Calculated properties

According to r²SCAN, monoclinic (P21/c) Hf0.5Zr0.5O2 with Y on 6.25% of the cation sites, Ce on 3.12% of the cation sites and compensating vacancies on 1.56% of the O sites (stress-free, one quasi-random Zr15Hf14Y2CeO63 cell) has a mean static k value at fixed strain of 19.1, a smallest principal component of the clamped static dielectric tensor of 16.4, a middle eigenvalue of the static dielectric tensor at fixed strain of 19.5 and a maximum principal static dielectric constant, strain-clamped of 21.3.

At the PBEsol level, monoclinic (P21/c) Hf0.5Zr0.5O2 with Ga on 12.5% of the cation sites and compensating vacancies on 3.12% of the O sites (clamped to the polar phase's (111) plane at 0% biaxial strain, in its own lowest orientation, one quasi-random Hf14Zr14Ga4O62 cell) (remark: not checked against measurements; the monoclinic phase is strongly distorted) shows a mean static k value at fixed strain of 24.2, a clamped static ε_⊥, with the long axis at approx. 55° and the twofold axis at approx. 55° to the film normal and the normal within its acute angle of 21.8, an orientationally averaged ε_∞ of 5.00, a smallest principal component of the clamped static dielectric tensor of 17.6, a middle eigenvalue of the static dielectric tensor at fixed strain of 22.9 and a maximum principal static dielectric constant, strain-clamped of 32.2.

According to r²SCAN+rVV10, Hf0.5Zr0.5O2 (Pca2₁) doped with Ce at 18.8% of the cation sublattice (zero stress, one Hf13Zr13Ce6O64 special quasirandom structure (SQS)) has a mean static k value at fixed strain of 27.5, a long-axis (a) static dielectric constant, strain-clamped of 23.0, a low-frequency dielectric constant along [010], clamped cell of 27.8 and a polar-axis (c) static dielectric constant, strain-clamped of 31.6.

According to PBEsol, nonstoichiometric perovskite SrHfO3 missing 1 Hf and 2 O per 8-formula-unit supercell (lowest-energy config. found, stress = 0, SG P1, pseudocubic a ≤ b ≤ c, single domain, 0 K, const. strain) (remark: the same calculation in r2SCAN+rVV10 missed its lab check) has an orientationally averaged static dielectric constant of 24.2, a static κ along the a axis of 22.8, a b-axis static dielectric constant of 27.0 and a static permittivity parallel to the c axis of 22.8.

At the r²SCAN level, Ba-substituted m-phase ZrO2 (P21/c) with a Ba cation fraction of 6.25% and a compensating O-vacancy fraction of 3.12% (epitaxially strained to the (111) plane of the polar phase at 0% biaxial strain, in its own lowest-energy orientation, single Zr30Ba2O62 SQS) (remark: not checked against measurements; the monoclinic phase is strongly distorted) shows a mean static k value at fixed strain of 22.5, a static permittivity normal to the film at fixed strain, with its long axis at about 55° to the film's normal, its twofold axis at about 55° to the film's normal and the normal within its obtuse angle of 25.1, an orientationally averaged ε_∞ of 4.98, a smallest principal component of the clamped static dielectric tensor of 20.1, a middle eigenvalue of the static dielectric tensor at fixed strain of 22.1 and a maximum principal static dielectric constant, strain-clamped of 25.4.

According to LDA, polar orthorhombic (Pca21) Hf0.5Zr0.5O2 with Se on 3.12% of the anion sites (zero stress, one Hf16Zr16O62Se2 special quasirandom structure (SQS)) has a mean static k value at fixed strain of 25.0, a long-axis (a) static dielectric constant, strain-clamped of 21.8, a low-frequency dielectric constant along [010], clamped cell of 25.9 and a polar-axis (c) static dielectric constant, strain-clamped of 27.3.

At the r²SCAN+rVV10 level, monoclinic (P21/c) ZrO2 with La on 12.5% of the cation sites, Si on 6.25% of the cation sites and compensating vacancies on 3.12% of the O sites (stress-free, one quasi-random Zr26La4Si2O62 cell) shows a mean static k value at fixed strain of 20.5, a smallest principal component of the clamped static dielectric tensor of 18.2, a middle eigenvalue of the static dielectric tensor at fixed strain of 20.5 and a maximum principal static dielectric constant, strain-clamped of 22.9.

At the PBEsol level, Mg-substituted m-phase Hf0.5Zr0.5O2 (P21/c) with a Mg cation fraction of 3.12% and a compensating O-vacancy fraction of 1.56% (epitaxially strained to the (111) plane of the polar phase at -2% biaxial strain, in its own lowest-energy orientation, single Zr16Hf15MgO63 SQS) (remark: not checked against measurements; the monoclinic phase is strongly distorted) shows a mean static k value at fixed strain of 22.3, a clamped static ε_⊥, with the long axis at approx. 55° and the twofold axis at approx. 55° to the film normal and the normal within its acute angle of 21.5, an orientationally averaged ε_∞ of 5.06, a smallest principal component of the clamped static dielectric tensor of 16.9, a middle eigenvalue of the static dielectric tensor at fixed strain of 21.6 and a maximum principal static dielectric constant, strain-clamped of 28.5.

At the r²SCAN level, polar Pca2₁ ZrO2 containing Sr on 3.12% of cation sites together with compensating O-site vacancies on 1.56% of O sites (zero stress, one Zr31SrO63 special quasirandom structure (SQS)) shows a mean static k value at fixed strain of 26.0, a long-axis (a) static dielectric constant, strain-clamped of 22.2, a low-frequency dielectric constant along [010], clamped cell of 27.4 and a polar-axis (c) static dielectric constant, strain-clamped of 28.5.

At the HSE06 level, P42/nmc-phase ZrO2 with 1.56% O-site vacancies left uncompensated (fully relaxed Zr32O63 supercell) (remark: the same calculation in r2SCAN+rVV10 missed its lab check) shows a mean static k value at fixed strain of 51.6, a smallest principal component of the clamped static dielectric tensor of 18.4, a middle eigenvalue of the static dielectric tensor at fixed strain of 66.5 and a maximum principal static dielectric constant, strain-clamped of 69.9.

According to HSE06, P42/nmc-phase Hf0.75Zr0.25O2 with 1.56% O-site vacancies left uncompensated (zero stress, one Hf24Zr8O63 special quasirandom structure (SQS)) (remark: the same calculation in r2SCAN+rVV10 missed its lab check; functionals disagree widely) has a mean static k value at fixed strain of 70.7, a smallest principal component of the clamped static dielectric tensor of 17.6, a middle eigenvalue of the static dielectric tensor at fixed strain of 94.9 and a maximum principal static dielectric constant, strain-clamped of 99.7.

At the PBEsol level, polar orthorhombic (Pca21) Hf0.5Zr0.5O2 with Ga on 6.25% of the cation sites and Ta on 6.25% of the cation sites (stress-free, one quasi-random Hf14Zr14Ga2Ta2O64 cell) shows a mean static k value at fixed strain of 25.0, a long-axis (a) static dielectric constant, strain-clamped of 21.2, a low-frequency dielectric constant along [010], clamped cell of 27.8 and a polar-axis (c) static dielectric constant, strain-clamped of 26.0.

According to PBEsol, tetragonal (P42/nmc) Hf0.5Zr0.5O2 with Al on 12.5% of the cation sites, Si on 6.25% of the cation sites and compensating vacancies on 3.12% of the O sites (stress-free, one quasi-random Hf13Zr13Al4Si2O62 cell) (remark: the same calculation in r2SCAN+rVV10 missed its lab check; the tetragonal cell is distorted, and is tetragonal only on average; linear only in small fields) has a mean static k value at fixed strain of 28.5, a smallest principal component of the clamped static dielectric tensor of 22.3, a middle eigenvalue of the static dielectric tensor at fixed strain of 27.8 and a maximum principal static dielectric constant, strain-clamped of 35.3.

According to LDA, monoclinic (P21/c) Hf0.5Zr0.5O2 with La on 3.12% of the cation sites, Al on 3.12% of the cation sites and compensating vacancies on 1.56% of the O sites (stress-free, one quasi-random Hf15Zr15LaAlO63 cell) has a mean static k value at fixed strain of 18.9, a smallest principal component of the clamped static dielectric tensor of 15.9, a middle eigenvalue of the static dielectric tensor at fixed strain of 20.0 and a maximum principal static dielectric constant, strain-clamped of 20.9.

At the PBEsol level, Hf0.75Zr0.25O2 in space group Pca2₁ (No. 29) (zero stress, one Hf24Zr8O64 special quasirandom structure (SQS)) shows a mean static k value at fixed strain of 23.2, a long-axis (a) static dielectric constant, strain-clamped of 20.6, a low-frequency dielectric constant along [010], clamped cell of 25.7 and a polar-axis (c) static dielectric constant, strain-clamped of 23.4.

According to PBEsol, polar Pca2₁ HfO2 containing Sr on 3.12% of cation sites together with compensating O-site vacancies on 1.56% of O sites ((001) thin film under +3% biaxial strain, one quasirandom Hf31SrO63 supercell) (remark: not checked against measurements) has a mean static k value at fixed strain of 27.7, an out-of-plane static dielectric constant at fixed strain of 29.2, an orientationally averaged ε_∞ of 5.04, a long-axis (a) static dielectric constant, strain-clamped of 21.9, a low-frequency dielectric constant along [010], clamped cell of 32.1 and a polar-axis (c) static dielectric constant, strain-clamped of 29.2.

According to r²SCAN+rVV10, scandium-doped tetragonal Hf0.5Zr0.5O2 (space group P42/nmc) with Sc on 12.5% of its cation sites and compensating vacancies on 3.12% of its O sites (epitaxially strained to the (001) plane of the polar phase at 0% biaxial strain, in its own lowest-energy orientation, single Hf14Zr14Sc4O62 SQS) (remark: this method missed its lab check) has a mean static k value at fixed strain of 54.3, a clamped out-of-plane static dielectric constant with the c axis lying in the film plane of 66.1, a smallest principal component of the clamped static dielectric tensor of 19.6, a middle eigenvalue of the static dielectric tensor at fixed strain of 54.6 and a maximum principal static dielectric constant, strain-clamped of 88.7.

According to r²SCAN, Ba-substituted m-phase ZrO2 (P21/c) with a Ba cation fraction of 6.25% and a compensating O-vacancy fraction of 3.12% (zero stress, one Zr30Ba2O62 special quasirandom structure (SQS)) has a mean static k value at fixed strain of 20.9, a smallest principal component of the clamped static dielectric tensor of 17.4, a middle eigenvalue of the static dielectric tensor at fixed strain of 22.7 and a maximum principal static dielectric constant, strain-clamped of 22.7.

At the r²SCAN level, silicon-doped ZrO2, monoclinic P21/c polymorph, 6.25% cation-site doping (epitaxially strained to the (001) plane of the polar phase at +2% biaxial strain, in its own lowest-energy orientation, single Zr30Si2O64 SQS) (remark: not checked against measurements) shows a mean static k value at fixed strain of 19.5, a clamped static ε_⊥ with the long axis and the twofold axis in-plane of 21.5, an orientationally averaged ε_∞ of 4.74, a smallest principal component of the clamped static dielectric tensor of 16.7, a middle eigenvalue of the static dielectric tensor at fixed strain of 20.0 and a maximum principal static dielectric constant, strain-clamped of 21.7.

According to LDA, anatase TiO2 co-doped with 1 Sc and 1 V on Ti sites per 16 formula units (lowest-energy configuration found, relaxed to zero stress, space group P1, parent anatase axes with a ≤ b, single domain at 0 K and constant strain) (remark: the same calculation in r2SCAN+rVV10 missed its lab check; the cell is polar, so this may be a frozen ferroelectric's response) has an orientationally averaged static dielectric constant of 43.7, a static κ along the a axis of 54.4, a b-axis static dielectric constant of 48.0 and a static permittivity parallel to the c axis of 28.6.

At the PBEsol level, rutile TiO2 with 3 Ti replaced by Hf in a supercell of 8 formula units (one quasi-random cell, stress-free, space group Imm2, the ideal rutile cell's axes a ≤ b, single domain at 0 K and fixed strain) (remark: the same calculation in r2SCAN+rVV10 missed its lab check; the cell is polar, so this may be a frozen ferroelectric's response; undoped rutile TiO2 comes out much too soft) shows an orientationally averaged static dielectric constant of 70.1, a static κ along the a axis of 62.4, a b-axis static dielectric constant of 62.4 and a static permittivity parallel to the c axis of 85.4.

According to PBEsol, magnesium-doped tetragonal Hf0.5Zr0.5O2 (space group P42/nmc) with Mg on 6.25% of its cation sites and compensating vacancies on 3.12% of its O sites (epitaxially strained to the (111) plane of the polar phase at 0% biaxial strain, in its own lowest-energy orientation, single Hf15Zr15Mg2O62 SQS) (remark: the same calculation in r2SCAN+rVV10 missed its lab check; the tetragonal cell is distorted, and is tetragonal only on average) has a mean static k value at fixed strain of 34.4, a zero-frequency out-of-plane permittivity, strain-clamped, with the fourfold axis roughly 55° from the film normal of 33.7, a smallest principal component of the clamped static dielectric tensor of 21.9, a middle eigenvalue of the static dielectric tensor at fixed strain of 35.9 and a maximum principal static dielectric constant, strain-clamped of 45.3.

At the HSE06 level, HfO2 (Pca2₁) doped with Te at 6.25% of the cation sublattice (zero stress, one Hf30Te2O64 special quasirandom structure (SQS)) shows a mean static k value at fixed strain of 21.9, a long-axis (a) static dielectric constant, strain-clamped of 20.0, a low-frequency dielectric constant along [010], clamped cell of 23.6 and a polar-axis (c) static dielectric constant, strain-clamped of 22.0.

According to LDA, monoclinic (P21/c) ZrO2 with Lu on 6.25% of the cation sites and compensating vacancies on 1.56% of the O sites (stress-free, one quasi-random Zr30Lu2O63 cell) has a mean static k value at fixed strain of 19.0, a smallest principal component of the clamped static dielectric tensor of 15.8, a middle eigenvalue of the static dielectric tensor at fixed strain of 19.8 and a maximum principal static dielectric constant, strain-clamped of 21.5.